Simulation summary

Within r2SCAN+U, Ba3Mn2WO9 (P-3m1) is found to have an elastic constant (C11) of 262 GPa, an elastic constant (C12) of 92.2 GPa, an elastic constant (C13) of 74.1 GPa, an elastic constant (C33) of 281 GPa, an elastic constant (C44) of 65.6 GPa and an elastic constant (C14) of 25.6 GPa.
Within r2SCAN, La2PdAu3Sn2 (P3m1) is found to have an elastic constant (C11) of 129 GPa, an elastic constant (C12) of 83.0 GPa, an elastic constant (C13) of 71.7 GPa, an elastic constant (C33) of 97.4 GPa, an elastic constant (C44) of 28.7 GPa and an elastic constant (C14) of 6.1 GPa.
Y2Rh4IrB4 (Fmmm) was studied in r2SCAN, where its elastic constant (C44) equals 77.2 GPa, its elastic constant (C55) equals 94.9 GPa and its elastic constant (C66) equals 102 GPa.
RhPt3Sb4 (P2/m) was studied in r2SCAN, where its elastic constant (C46) equals 0.7 GPa.
CaYGa3 (Cmcm) was studied in r2SCAN, where its elastic constant (C44) equals 52.5 GPa, its elastic constant (C55) equals 50.1 GPa and its elastic constant (C66) equals 38.2 GPa.
Within r2SCAN, Y2FeGe4 (Amm2) is found to have an elastic constant (C44) of 50.0 GPa, an elastic constant (C55) of 55.3 GPa and an elastic constant (C66) of 49.6 GPa.
Ca2RuSn3 (P63/mmc) was studied in r2SCAN, where its elastic constant (C11) equals 115 GPa, its elastic constant (C12) equals 55.1 GPa, its elastic constant (C13) equals 40.2 GPa, its elastic constant (C33) equals 168 GPa and its elastic constant (C44) equals 54.4 GPa.
Within r2SCAN, Sr6Zn5 (Immm) is found to have an elastic constant (C11) of 47.9 GPa, an elastic constant (C12) of 12.2 GPa, an elastic constant (C13) of 13.1 GPa, an elastic constant (C22) of 48.1 GPa, an elastic constant (C23) of 12.1 GPa and an elastic constant (C33) of 47.0 GPa.
Ba3P2O (Pbam) was studied in r2SCAN+rVV10, where its elastic constant (C11) equals 60.1 GPa, its elastic constant (C12) equals 25.9 GPa, its elastic constant (C13) equals 32.7 GPa, its elastic constant (C22) equals 58.3 GPa, its elastic constant (C23) equals 43.2 GPa and its elastic constant (C33) equals 105 GPa.
Within r2SCAN, Cu4AuAl (C2/m) is found to have an elastic constant (C11) of 232 GPa, an elastic constant (C12) of 125 GPa, an elastic constant (C13) of 106 GPa, an elastic constant (C22) of 229 GPa, an elastic constant (C23) of 106 GPa and an elastic constant (C33) of 252 GPa.
Within r2SCAN+rVV10, C9H14N3O10S3Sm (P-1) is found to have an elastic constant (C45) of 3.7 GPa, an elastic constant (C46) of 2.6 GPa and an elastic constant (C56) of 1.6 GPa.
Ca2CuZn3Ga4 (P-4m2) was studied in r2SCAN, where its elastic constant (C11) equals 113 GPa, its elastic constant (C12) equals 24.9 GPa, its elastic constant (C13) equals 57.1 GPa, its elastic constant (C33) equals 103 GPa, its elastic constant (C44) equals 31.3 GPa and its elastic constant (C66) equals 30.8 GPa.
Within r2SCAN+rVV10, CoS6F2 (P-1) is found to have an elastic constant (C45) of -1.1 GPa, an elastic constant (C46) of -4.8 GPa and an elastic constant (C56) of -4.7 GPa.
MnPt4 (I4/m) was studied in r2SCAN, where its elastic constant (C16) equals -15.7 GPa.
Sr2Ga3Ge (Fmmm) was studied in r2SCAN, where its elastic constant (C11) equals 142 GPa, its elastic constant (C12) equals 11.1 GPa, its elastic constant (C13) equals 28.5 GPa, its elastic constant (C22) equals 89.2 GPa, its elastic constant (C23) equals 11.8 GPa and its elastic constant (C33) equals 143 GPa.
Within r2SCAN, CrV2Te3Se (Cm) is found to have an elastic constant (C46) of 7.9 GPa.
Ag2GeP2 (I-42d) was studied in r2SCAN, where its elastic constant (C11) equals 149 GPa, its elastic constant (C12) equals 42.2 GPa, its elastic constant (C13) equals 63.3 GPa, its elastic constant (C33) equals 132 GPa, its elastic constant (C44) equals 39.2 GPa and its elastic constant (C66) equals 23.7 GPa.
Within r2SCAN+rVV10, La3CI5 (P-1) is found to have an elastic constant (C45) of 1.8 GPa, an elastic constant (C46) of -1.6 GPa and an elastic constant (C56) of 0.8 GPa.
ordered VSe1.5S0.5 (P-6m2) was studied in r2SCAN+rVV10, where its elastic constant (C11) equals 150 GPa, its elastic constant (C12) equals 46.6 GPa, its elastic constant (C13) equals 12.1 GPa, its elastic constant (C33) equals 43.0 GPa and its elastic constant (C44) equals 9.8 GPa.
Within r2SCAN, HfZr2Zn2 (P4/mbm) is found to have an elastic constant (C11) of 171 GPa, an elastic constant (C12) of 88.3 GPa, an elastic constant (C13) of 86.9 GPa, an elastic constant (C33) of 141 GPa, an elastic constant (C44) of 55.0 GPa and an elastic constant (C66) of 58.8 GPa.
Rb2YBiSe4 (P2/m) was studied in r2SCAN+rVV10, where its elastic constant (C44) equals 26.5 GPa, its elastic constant (C55) equals 26.7 GPa, its elastic constant (C66) equals 27.2 GPa, its elastic constant (C15) equals -11.7 GPa, its elastic constant (C25) equals 11.9 GPa and its elastic constant (C35) equals 0.2 GPa.
Sc2Ni2Zn (C2/c) was studied in r2SCAN, where its elastic constant (C44) equals 24.2 GPa, its elastic constant (C55) equals 41.7 GPa, its elastic constant (C66) equals 35.7 GPa, its elastic constant (C15) equals -17.7 GPa, its elastic constant (C25) equals 10.4 GPa and its elastic constant (C35) equals 1.3 GPa.
Within r2SCAN, TiNb5C4 (C2/m) is found to have an elastic constant (C44) of 122 GPa, an elastic constant (C55) of 92.6 GPa, an elastic constant (C66) of 120 GPa, an elastic constant (C15) of -16.1 GPa, an elastic constant (C25) of 4.8 GPa and an elastic constant (C35) of 18.4 GPa.
Within r2SCAN, Ti2BiSb3 (Fmm2) is found to have an elastic constant (C44) of 76.2 GPa, an elastic constant (C55) of 37.5 GPa and an elastic constant (C66) of 37.2 GPa.